Relaxed structures from a DFT study of interstitial Cu at the As core of the 90° Shockley partial in AlAs (F-43m)

They can include metastable forms and reference structures, such as a clean host or a free molecule. Learned potentials proposed many of the starting structures, and made any amorphous part.

The defect in the dipole's cell (Al288As288Cu, charge -1), relaxed in r2SCAN:
577
Lattice="19.6482 -19.728 0.0167 22.0094 19.728 -0.0284 0 0 16.0645" pbc="T T T"
As 10.974 -10.271 0.013
As 20.34 -6.997 0.006
As 27.229 -6.997 0.007
Al 22.66 -6.163 0.005
Al 29.54 -6.218 0.021
Al 8.615 -6.121 0.01
As 29.614 -3.763 0.037
As 36.321 -3.832 0.002
As 8.527 -3.665 0.013
As 22.789 -3.703 0.008
Al 3.842 -2.865 0.011
Al 18.212 -2.882 0.003
Al 25.108 -2.861 0.002
As 18.572 -0.438 -0.003
As 25.405 -0.407 0.004
Al 1.175 0.42 0.047
Al 7.938 0.406 0.033
As 21.177 2.868 0.001
As 28.134 2.882 0.024
Al 23.502 3.71 0.006
Al 16.678 3.75 -0.001
As 30.604 6.14 0.035
As 16.747 6.191 0.003
As 23.623 6.169 0.001
Al 19.043 6.995 -0.002
Al 25.948 6.998 0.008
Al 32.951 6.965 -0.005
As 19.067 9.446 -0.004
As 25.994 9.46 -0.004
Al 14.455 10.22 0.013
Al 21.372 10.263 -0.004
Al 28.32 10.288 0.002
As 14.436 12.665 0.041
As 21.346 12.715 -0.005
As 28.303 12.752 -0.014
Al 16.737 13.461 -0.008
Al 23.646 13.558 -0.014
As 23.548 16.014 -0.018
Al 18.916 16.808 -0.023
As 3.496 -0.416 0.087
Al 30.517 3.663 0.092
Al 31.929 -3.035 0.157
Al 13.973 0.612 0.253
As 32.311 -0.611 0.565
Al 11.649 0.607 1.363
As 34.706 -0.579 1.703
Al 12.197 -6.067 1.946
As 12.265 -3.581 1.856
As 10.958 2.933 1.921
As 16.964 -16.853 1.994
Al 19.277 -16.02 2.009
As 19.161 -13.562 2.009
As 26.057 -13.52 1.989
Al 14.459 -12.777 2.006
Al 21.474 -12.74 2.011
As 14.467 -10.292 2.005
As 21.445 -10.281 2.01
As 28.333 -10.271 1.997
Al 16.805 -9.46 2.012
Al 30.651 -9.52 2.007
Al 9.822 -9.396 2.024
Al 23.752 -9.448 2.012
As 30.65 -7.088 2.013
As 16.854 -6.99 2.019
As 23.787 -6.992 2.013
As 9.845 -6.904 2.015
Al 19.193 -6.17 2.016
Al 26.097 -6.181 2.011
As 5.053 -3.668 2.026
As 19.326 -3.708 2.025
As 26.191 -3.721 2.01
Al 35.148 -3.004 1.973
Al 21.664 -2.868 2.016
Al 28.496 -2.923 2.02
Al 14.707 -2.825 1.986
As 28.752 -0.46 1.975
As 21.96 -0.415 2.024
Al 17.539 0.399 2.037
Al 24.286 0.438 2.004
Al 39.367 0.425 1.971
As 4.22 2.872 1.996
As 17.754 2.859 2.009
As 24.646 2.885 2.021
Al 34.166 3.571 1.983
Al 20.054 3.697 2.014
Al 27.001 3.71 2.04
Al 6.482 3.76 1.961
Al 13.224 3.794 1.971
As 34.125 6.075 1.985
As 13.286 6.231 2.002
As 20.168 6.156 2.008
As 27.111 6.175 2.022
Al 8.707 7.017 1.956
Al 15.597 6.981 2.009
Al 22.477 6.991 2.011
Al 29.457 6.983 2.045
As 15.611 9.424 2.016
As 22.524 9.45 2.006
As 29.504 9.465 2.013
Al 17.911 10.238 2.009
Al 24.837 10.291 2.004
As 17.884 12.687 2.008
As 24.823 12.752 1.997
Al 20.172 13.533 1.993
Al 27.141 13.598 1.998
As 20.071 15.991 1.983
Al 22.353 16.842 1.98
As 22.032 19.297 1.992
Al 32.944 -6.304 2.091
Al 7.375 -2.787 2.058
As 15.266 -0.429 2.065
Al 4.678 0.43 2.066
As 31.72 2.773 2.099
As 32.903 -3.869 2.202
As 7.052 -0.338 2.182
Al 31.019 0.388 2.384
As 11.797 -0.391 3.677
Al 35.747 0.414 3.811
Al 11.213 -2.764 3.928
As 38.137 -0.427 3.896
As 20.434 -16.854 4.018
Al 22.736 -16.023 4.024
As 15.665 -13.573 4.011
As 22.62 -13.567 4.019
Al 17.993 -12.747 4.016
Al 24.919 -12.741 4.014
As 10.984 -10.274 4.023
As 17.974 -10.284 4.017
As 24.88 -10.289 4.017
Al 20.297 -9.461 4.019
Al 27.184 -9.492 4.01
Al 13.311 -9.408 4.006
As 27.185 -7.053 4.018
As 20.343 -7 4.02
As 13.339 -6.917 3.989
Al 29.502 -6.337 4.019
Al 22.659 -6.165 4.02
Al 15.699 -6.131 4.026
Al 8.692 -6.003 4.027
As 29.488 -3.919 4.006
As 36.29 -3.762 4.002
As 15.803 -3.664 4.04
As 22.785 -3.707 4.022
As 8.729 -3.489 4.035
Al 3.813 -2.869 4.02
Al 18.185 -2.863 4.033
Al 25.102 -2.877 4.018
As 3.464 -0.418 4.018
As 25.374 -0.42 4.014
Al 1.143 0.421 4.005
Al 14.092 0.387 4.042
Al 27.678 0.417 3.955
As 28.184 2.848 4.042
As 14.312 2.862 3.967
As 21.181 2.87 4.026
As 35.437 2.857 3.971
As 7.555 3.018 3.997
Al 16.611 3.677 4.008
Al 23.503 3.714 4.025
Al 37.781 3.692 3.967
Al 9.856 3.789 3.951
As 16.714 6.136 4.014
As 9.849 6.235 3.96
As 23.632 6.175 4.018
Al 12.148 7.017 4.007
Al 19.017 6.961 4.015
Al 25.955 7.017 4.021
Al 32.973 6.961 3.998
As 19.056 9.416 4.012
As 12.147 9.453 4.015
As 26.018 9.485 4.011
Al 14.465 10.201 4.029
Al 21.356 10.259 4.009
Al 28.347 10.335 4.011
As 21.33 12.718 4
As 28.368 12.817 4
Al 16.726 13.505 4.006
Al 23.632 13.556 3.999
As 23.523 16.013 3.988
Al 18.894 16.846 3.962
As 18.551 -0.419 4.098
Al 20.88 0.417 4.06
Al 30.602 3.625 4.106
As 30.629 6.113 4.058
As 14.457 12.635 4.055
Al 31.708 -3.049 4.2
Al 8.066 0.624 4.269
As 31.176 -0.63 4.705
Al 10.379 0.611 5.385
As 28.901 -0.61 5.812
As 34.852 -0.465 5.858
Al 39.3 0.411 5.926
As 10.973 2.947 5.939
As 16.942 -16.86 6.012
Al 19.266 -16.032 6.024
As 19.154 -13.571 6.028
As 26.053 -13.519 6.039
Al 14.501 -12.728 6.02
Al 21.468 -12.748 6.029
As 14.487 -10.257 6.012
As 21.439 -10.288 6.03
As 28.334 -10.271 6.021
Al 23.746 -9.458 6.024
Al 30.645 -9.499 6.042
Al 9.824 -9.395 6.027
Al 16.823 -9.447 6.025
As 30.643 -7.061 6.05
As 16.871 -6.985 6.022
As 23.777 -7.003 6.03
As 9.845 -6.905 6.031
Al 19.207 -6.167 6.03
Al 26.088 -6.209 6.03
Al 12.196 -6.066 6.02
As 26.164 -3.756 6.031
As 5.029 -3.697 6.015
As 19.345 -3.71 6.03
As 12.257 -3.578 6.023
Al 28.477 -3.032 6.009
Al 21.683 -2.871 6.037
Al 35.141 -2.935 5.995
Al 7.34 -2.805 6.024
As 22.023 -0.422 6.047
Al 24.336 0.439 6.037
As 4.208 2.878 6.024
As 17.727 2.857 6.026
As 24.655 2.888 6.03
Al 13.26 3.732 5.984
Al 20.04 3.686 6.029
Al 27.005 3.713 6.02
Al 34.258 3.7 6.014
Al 6.48 3.76 6.031
As 20.161 6.147 6.025
As 13.281 6.185 6.004
As 27.114 6.177 6.025
As 34.182 6.166 6.004
Al 8.708 7.011 5.982
Al 15.589 6.963 6.023
Al 22.471 6.982 6.022
Al 29.455 7.001 6.035
As 15.611 9.407 6.032
As 22.52 9.44 6.012
As 29.503 9.478 6.018
Al 17.908 10.235 6.014
Al 24.832 10.28 6.015
As 17.884 12.688 6.002
As 24.813 12.739 6.003
Al 20.168 13.546 5.998
Al 27.129 13.577 6
As 20.058 16.01 5.971
Al 22.345 16.855 5.986
As 22.014 19.313 5.97
Al 32.952 -6.309 6.071
As 32.926 -3.872 6.118
Al 14.669 -2.801 6.069
As 6.772 -0.407 6.095
Al 4.503 0.419 6.054
Al 17.367 0.41 6.093
As 31.926 2.838 6.116
As 14.984 -0.353 6.195
Al 32.615 0.451 6.333
As 10.231 -0.404 7.679
Al 35.954 0.429 7.848
Al 10.847 -2.785 7.936
As 20.416 -16.858 8.04
Al 22.717 -16.024 8.045
As 15.666 -13.563 8.034
As 22.619 -13.562 8.041
Al 17.994 -12.743 8.039
Al 24.91 -12.698 8.034
As 10.982 -10.253 8.04
As 17.974 -10.278 8.039
As 24.89 -10.249 8.036
Al 20.298 -9.455 8.04
Al 27.202 -9.45 8.029
Al 13.324 -9.436 8.029
As 13.372 -6.961 8.008
As 20.347 -6.992 8.043
As 27.228 -6.997 8.041
Al 15.723 -6.156 8.036
Al 22.668 -6.16 8.044
Al 8.616 -6.121 8.043
As 36.301 -3.8 7.978
As 8.529 -3.666 8.046
As 15.86 -3.699 8.034
As 22.808 -3.697 8.047
Al 3.837 -2.862 8.029
Al 18.221 -2.877 8.046
Al 25.136 -2.863 8.045
As 38.253 -0.45 7.957
As 18.588 -0.434 8.042
As 25.557 -0.415 7.976
Al 1.143 0.417 8.021
Al 20.91 0.414 8.045
Al 27.934 0.43 7.961
As 7.62 2.883 8.01
As 21.181 2.869 8.037
As 28.215 2.874 7.999
As 35.441 2.855 8.024
As 14.392 3.014 8.019
Al 23.507 3.708 8.037
Al 37.775 3.701 8.003
Al 9.874 3.774 7.955
Al 16.675 3.753 8.036
As 30.628 6.147 8.032
As 9.844 6.219 7.987
As 16.745 6.194 8.037
As 23.625 6.167 8.033
Al 12.15 6.993 8.014
Al 19.04 6.998 8.031
Al 25.951 6.993 8.034
Al 32.968 6.99 8.007
As 12.146 9.435 8.028
As 19.066 9.448 8.026
As 25.996 9.456 8.026
Al 14.46 10.2 8.039
Al 21.37 10.267 8.015
Al 28.321 10.29 8.029
As 21.344 12.719 7.995
As 28.304 12.753 8.017
Al 16.732 13.478 8.006
Al 23.643 13.564 8.007
As 23.541 16.022 7.987
Al 18.905 16.813 7.984
Al 29.54 -6.214 8.057
As 29.599 -3.753 8.054
As 3.473 -0.415 8.089
Al 7.941 0.407 8.066
Al 30.6 3.67 8.059
As 14.447 12.639 8.059
Al 31.924 -3.056 8.174
Al 13.97 0.614 8.29
As 32.449 -0.65 8.534
Al 11.648 0.609 9.399
As 34.683 -0.626 9.65
As 12.265 -3.58 9.891
Al 39.387 0.426 9.927
As 16.933 -16.875 10.038
As 19.15 -13.575 10.048
As 26.058 -13.517 10.024
Al 21.466 -12.744 10.049
As 14.471 -10.299 10.045
As 21.446 -10.283 10.047
As 28.333 -10.26 10.035
Al 23.755 -9.443 10.049
As 9.844 -6.904 10.049
Al 12.197 -6.065 9.983
Al 35.186 -3.041 10.002
Al 14.707 -2.823 10.021
As 22.056 -0.414 10.048
As 28.838 -0.436 10.036
Al 24.424 0.42 10.025
As 4.219 2.872 10.029
As 10.957 2.934 9.955
As 17.756 2.864 10.042
As 24.676 2.876 10.033
Al 34.108 3.624 10.014
Al 20.056 3.701 10.046
Al 27.032 3.686 10.034
Al 6.481 3.762 9.995
Al 13.223 3.795 10.005
As 34.115 6.111 10.009
As 13.286 6.232 10.037
As 20.169 6.16 10.04
As 27.125 6.157 10.034
Al 8.706 7.025 9.993
Al 15.596 6.983 10.044
Al 22.478 6.995 10.04
As 22.521 9.454 10.031
As 29.505 9.465 10.035
Al 17.907 10.243 10.034
Al 24.836 10.291 10.031
As 17.88 12.693 10.022
As 24.817 12.754 10.022
Al 20.181 13.506 10.002
Al 27.137 13.598 10.027
As 20.092 15.947 9.96
Al 22.356 16.838 9.99
As 22.05 19.297 9.977
Al 19.256 -16.034 10.054
Al 14.457 -12.788 10.05
Al 16.806 -9.464 10.051
Al 30.644 -9.495 10.051
Al 9.823 -9.397 10.057
As 30.641 -7.056 10.065
As 16.861 -6.991 10.056
As 23.801 -6.985 10.05
Al 32.958 -6.346 10.106
Al 19.201 -6.168 10.054
Al 26.112 -6.163 10.05
As 5.044 -3.667 10.05
As 19.348 -3.704 10.062
As 26.231 -3.702 10.056
Al 21.693 -2.863 10.057
Al 28.545 -2.895 10.07
Al 7.368 -2.788 10.087
As 15.266 -0.427 10.099
Al 4.659 0.427 10.082
Al 17.539 0.402 10.071
As 31.689 2.838 10.1
Al 29.465 6.983 10.051
As 15.61 9.424 10.052
As 32.956 -3.931 10.172
As 7.038 -0.339 10.207
Al 31.108 0.434 10.244
As 11.793 -0.391 11.709
Al 34.423 0.389 11.923
Al 24.925 -12.724 12.048
Al 13.309 -9.416 12.042
Al 27.204 -9.443 12.046
As 13.339 -6.923 12.023
As 36.361 -3.76 12.031
Al 3.807 -2.873 12.049
Al 11.206 -2.764 11.959
As 38.555 -0.553 11.951
As 3.464 -0.421 12.042
Al 1.139 0.408 12.026
As 35.219 2.757 12.019
As 14.313 2.862 11.998
As 21.194 2.87 12.048
As 7.556 3.018 12.028
Al 37.668 3.528 12.021
Al 16.611 3.682 12.041
Al 23.521 3.708 12.043
Al 9.856 3.791 11.983
As 16.714 6.14 12.05
As 9.851 6.238 11.993
As 23.638 6.172 12.041
Al 12.149 7.024 12.039
Al 19.017 6.966 12.046
Al 25.965 7.006 12.04
Al 32.961 6.96 12.04
As 19.053 9.422 12.041
As 12.15 9.461 12.046
As 26.018 9.478 12.036
Al 21.357 10.257 12.039
Al 28.347 10.328 12.04
As 21.327 12.712 12.029
As 28.363 12.813 12.03
Al 16.741 13.507 12.034
Al 23.628 13.554 12.027
As 23.515 16.011 12.013
Al 19.027 16.759 12.003
As 20.429 -16.865 12.051
Al 22.731 -16.024 12.056
As 15.606 -13.691 12.05
As 22.625 -13.564 12.052
Al 17.943 -12.805 12.054
As 10.981 -10.276 12.06
As 17.955 -10.327 12.051
As 24.899 -10.265 12.051
Al 20.282 -9.479 12.053
As 20.347 -7.012 12.055
As 27.233 -6.988 12.058
Al 22.667 -6.162 12.057
Al 29.542 -6.196 12.071
Al 15.699 -6.134 12.059
Al 8.687 -6.005 12.06
As 15.806 -3.666 12.07
As 22.819 -3.701 12.06
As 29.619 -3.737 12.083
As 8.722 -3.49 12.066
Al 18.189 -2.862 12.06
Al 25.146 -2.859 12.071
As 18.571 -0.419 12.116
As 25.496 -0.408 12.072
Al 14.088 0.388 12.072
Al 20.91 0.415 12.065
Al 27.844 0.427 12.109
As 28.164 2.875 12.073
Al 30.539 3.668 12.128
As 30.614 6.143 12.078
Al 14.469 10.21 12.068
As 14.465 12.643 12.095
Al 31.92 -2.945 12.15
As 32.12 -0.473 12.226
Al 8.054 0.621 12.298
Cu 36.507 -0.516 12.84
Al 10.371 0.609 13.414
As 16.929 -16.913 14.048
Al 14.454 -12.791 14.05
As 14.468 -10.303 14.041
Al 12.192 -6.068 14.05
As 5.021 -3.699 14.049
Al 39.437 0.373 14.013
As 10.972 2.944 13.969
Al 13.259 3.729 14.013
As 13.283 6.182 14.032
Al 8.708 7.017 14.011
Al 22.476 6.982 14.05
As 22.518 9.442 14.046
Al 17.908 10.235 14.048
Al 24.833 10.277 14.044
As 17.886 12.684 14.041
As 24.807 12.737 14.034
Al 27.125 13.575 14.033
Al 22.369 16.839 14.04
Al 19.246 -16.047 14.051
As 19.147 -13.584 14.059
As 26.056 -13.517 14.068
Al 21.464 -12.749 14.058
As 21.444 -10.285 14.061
As 28.336 -10.264 14.05
Al 16.804 -9.473 14.053
Al 30.644 -9.484 14.066
Al 9.821 -9.401 14.065
Al 23.754 -9.441 14.055
As 16.863 -7.005 14.051
As 23.803 -6.981 14.064
As 30.645 -7.045 14.076
As 9.841 -6.909 14.064
Al 32.947 -6.283 14.106
Al 19.199 -6.177 14.057
Al 26.117 -6.154 14.066
As 19.341 -3.718 14.055
As 26.25 -3.693 14.079
As 12.254 -3.58 14.052
Al 35.215 -2.985 14.066
Al 21.679 -2.874 14.058
Al 28.567 -2.863 14.099
Al 7.332 -2.806 14.056
Al 14.666 -2.802 14.096
As 6.762 -0.408 14.128
As 22.019 -0.425 14.062
As 28.976 -0.419 14.146
Al 4.49 0.415 14.091
Al 17.37 0.41 14.108
Al 24.333 0.436 14.051
As 4.208 2.876 14.054
As 17.732 2.857 14.053
As 24.649 2.887 14.062
Al 34.118 3.606 14.072
Al 20.047 3.687 14.051
Al 26.993 3.723 14.072
Al 6.48 3.76 14.06
As 20.164 6.149 14.052
As 34.119 6.098 14.054
As 27.109 6.184 14.06
Al 15.588 6.968 14.058
Al 29.451 6.998 14.079
As 15.609 9.414 14.073
As 29.499 9.475 14.055
Al 20.183 13.512 14.053
As 20.096 15.958 14.056
As 22.126 19.3 14.058
As 32.955 -3.854 14.155
As 34.71 -0.605 14.209
As 14.986 -0.354 14.22
As 31.716 2.826 14.172
Al 31.394 0.38 14.38
As 10.229 -0.404 15.71
Al 36.012 0.403 15.94
As 13.367 -6.97 16.034
Al 10.845 -2.785 15.965
As 38.321 -0.455 16.029
Al 27.725 0.441 16.042
As 35.439 2.825 16.034
As 7.62 2.882 16.04
As 14.393 3.013 16.048
Al 37.768 3.689 16.028
Al 9.874 3.772 15.984
As 9.846 6.217 16.014
Al 12.153 6.989 16.04
As 12.15 9.43 16.046
As 20.422 -16.86 16.067
Al 22.72 -16.023 16.072
As 15.66 -13.575 16.061
As 22.622 -13.561 16.067
Al 17.987 -12.748 16.067
Al 24.912 -12.697 16.062
As 17.969 -10.284 16.067
As 24.892 -10.247 16.065
Al 20.293 -9.459 16.068
Al 13.315 -9.448 16.053
Al 27.203 -9.449 16.058
Al 15.717 -6.162 16.06
As 15.852 -3.704 16.06
Al 20.887 0.416 16.055
